Computed values

- ordered RuAl₀.₇₅In₂.₂₅ [No. 1]: PET-OMAD-S (machine-learned potential) bulk modulus 99 GPa
- AuO₄Sb [No. 82]: mBEEF volume 15.7 Å³/atom
- NNb₃ [No. 187], lattice parameters set to Re₃N values: r²SCAN (remark: without LO-TO splitting) highest zone-center phonon 731 cm-1
- CoCu₂IrNi₄ [No. 139]: DFT-LDA (remark: doubtful: it includes the strain energy of another functional's geometry) energy of mixing from CoNi2Cu and IrNi2Cu in the P4/mmm structure 4.802 meV/atom
- AlBiO₃ [No. 8], lattice parameters set to BiGaO₃ values: HSE computed band gap 3.61 eV
- Fe₆SiZn [No. 123]: HSE computed band gap 0.00 eV
- HfAg5 [P4/mmm], +2% biaxial strain in the (001) plane: HSE density of states within about 0.2 eV of the Fermi level 0.512 states/eV per atom, mean in-plane stress, positive in tension 1.321 GPa
- Ag₂MgSiTe₄ [No. 121]: MACE-MPA-0 (machine-learned potential) shear modulus (Hill average) 11.89 GPa, Young's modulus (Hill average) 32.25 GPa, elastic constant C11 47.92 GPa, elastic constant C12 33.66 GPa, elastic constant C13 31.39 GPa, elastic constant C33 47.06 GPa
- ordered Mg₀.₂Cd₀.₈Se₀.₆S₀.₄ [No. 5]: HSE mean distance from S to its 4 nearest neighbours 2.534 Å, mean distance from Se to its 4 nearest neighbours 2.641 Å
- Ga₂InLuN₄ [No. 156], lattice parameters set to ScInGa₂N₄ values: DD-PBE0 computed smallest direct gap 2.151 eV
- GaMgNbOs [No. 216]: GGA-PBEsol hole mass (harmonic mean over directions) 0.463 m_e, shear modulus (Hill average) 65.00 GPa, Young's modulus (Hill average) 174.3 GPa, elastic constant C11 218.6 GPa, elastic constant C12 165.0 GPa
- MgZn2Ge3As6 [C2], on the lattice of Zn2CdGe3As6: optPBE-vdW density of states within about 0.4 eV of the Fermi level 0.165 states/eV per atom